Calculated properties

Within r²SCAN, cubic KBaZrNbO$_6$ in F$\bar{4}$3m is found to have an electronic permittivity by r2SCAN of 4.84.
Within r²SCAN, tetragonal Be$_2$GaPN$_4$ in I$\bar{4}$ is found to have an electronic permittivity by r2SCAN of 4.57.
Within r²SCAN, rhombohedral MgSn(BO$_3$)$_2$ in R$\bar{3}$ is found to have an electronic permittivity by r2SCAN of 3.17.
Within r²SCAN, HgAl2O4 in Fd-3m is found to have an electronic permittivity by r2SCAN of 4.07.
HgIn₂GaSnP₅ in C2, monoclinic was studied in r²SCAN, where its electronic permittivity by r2SCAN equals 11.13.
Within r²SCAN, Na3CuO2 in Ibam is found to have an electronic permittivity by r2SCAN of 3.54.
Within r²SCAN, monoclinic Na$_2$Ti$_3$O$_7$ in P2$_1$/m is found to have an electronic permittivity by r2SCAN of 4.14.
Ba5SrMg2Si4O16 in P3m1 was studied in r²SCAN, where its electronic permittivity by r2SCAN equals 3.25.